formula  symmetry  system  functional  remark  result
Sr2Au  Pnnm  (001) surface, 11.2 Å film  HSE  -  workfunction 2.70 eV
monoclinic ordered Mg0.375Cd0.25Zn0.375S  No. 6  -  GGA-PBEsol  -  theoretical largest gap near EF 1.776 eV; theoretical electronic gap between occupied and empty levels 1.776 eV
Ruddlesden-Popper barium orthostannate  -  Si-for-Sn substitution (Si_Sn), site fraction 1/5  B1WC  -  theoretical largest gap near EF 4.099 eV; theoretical electronic gap between occupied and empty levels 4.099 eV
orthorhombic ordered Sn0.25Si0.25Ge0.5  No. 26  neutral Ge vacancy (V_Ge) (site 4 of 4), 32-atom simulation cell, with respect to the elemental phases  MACE-MPA-0 (machine-learned potential)  -  defect formation enthalpy ΔHf 1.04 eV
Ta10CuPd  P-1  -  r²SCAN  -  average DOS within approximately ±0.4 eV of the Fermi level 0.778 states/eV per atom; formation energy referenced to the C2/m phases of Ta5Cu and Ta5Pd 5.915 meV atom⁻¹
triclinic Ag3PO4 (silver orthophosphate)  No. 2  As-for-P substitution (As_P), site fraction 1/4  r²SCAN  -  a-axis length 4.953 Å; lattice constant b 5.589 Å; lattice parameter c 9.405 Å; average distance from the dopant site to its 4 nearest neighbors 1.700 Å; relative change in mean atomic volume 1.503 %
MgCdZn2O4  Cmmm  neutral O vacancy (next to 1 Cd, 1 Mg and 4 Zn), 32-atom cell  DD-r2SCANH  -  theoretical largest gap near EF 2.718 eV; theoretical electronic gap between occupied and empty levels 2.718 eV
ZnReF6  R-3  (11-20) surface, 12.9 Å film  HISS  -  maximum atom-resolved spin moment 1.851 Bohr magnetons
tetragonal Mg2Pd8Zn intermetallic  No. 123  -  optPBE-vdW  -  B0 121 GPa
tetragonal ZrRhCuSi2 (zirconium rhodium copper silicide)  No. 119  (1 0 0) surface plane, 7.5 Å slab  HISS  -  theoretical band gap Eg 0.00 eV
tetragonal Ti4TaRu5 intermetallic  No. 123  (1 1 0) surface plane, 4.3 Å slab  GGA-PBEsol  doubtful  average DOS within approximately ±0.2 eV of the Fermi level 0.650 states/eV per atom
monoclinic MgCu5 intermetallic  No. 12  (1 1 0) surface plane, 10.0 Å slab  HSE  -  workfunction 4.30 eV
cubic Fr2NbBr6 (francium niobium bromide)  No. 225  (1 1 0) surface plane, 11.4 Å slab  r2SCAN+SOC  -  theoretical band gap Eg 0.00 eV
MoNi2Si3  R3m  Nb substituting for Mo, 1 in 4  HSE  doubtful: it includes the strain energy of another functional's geometry  substitutional energy -1.12 eV
Fe2Si  P-62m  (10-10) surface, 16.7 Å film  GGA-PBEsol  -  average DOS within approximately ±0.2 eV of the Fermi level 0.818 states/eV per atom; spin polarization ratio near the Fermi energy -48.15 %; maximum atom-resolved spin moment 2.390 Bohr magnetons
tetragonal Ru2YGeSi  No. 107  -  PET-OMat-S (machine-learned potential)  -  ΔHf -0.77 eV/atom
monoclinic MnCu2Zn6 intermetallic  No. 12  -  HSE12  not the ground state  theoretical band gap Eg 0.00 eV
tetragonal ordered Hf0.5Ti1.5Pd  No. 99  (1 1 0) surface plane, 8.8 Å slab  r²SCAN  -  γ_surf 2.05 J/m²
MgCd3Te4  P-43m  Bi substituting for Te, 1 in 16  AM05  doubtful: the moment doesn't fit the electron count, so bands are partly filled on this k-mesh  net magnetic moment of the simulation cell (spin only) 0.848 Bohr magnetons; maximum atom-resolved spin moment 0.271 Bohr magnetons
monoclinic GaAgSe2O8  No. 12  neutral Ga vacancy (V_Ga), 48-atom host supercell  GGA-PBEsol  -  net magnetic moment of the simulation cell (spin only) 3 Bohr magnetons; maximum atom-resolved spin moment 0.391 Bohr magnetons
stannite-type ZnCu2GeTe4  -  -  HSE  -  theoretical electronic gap between occupied and empty levels 0.404 eV
Al4PAs3  P-4m2  Be substituting for Al (next to 4 As), 1 in 16  mBEEF  -  theoretical largest gap near EF 1.789 eV; theoretical electronic gap between occupied and empty levels 0.000 eV
La6AsP2Te3  P-1  neutral P interstitial, 36-atom cell, from the pure elements  r²SCAN  -  defect formation enthalpy ΔHf 1.31 eV
rhombohedral La2AsBi  No. 166  (11-20) surface plane, 8.9 Å slab  GGA-PBEsol  -  γ_surf 1.02 J/m²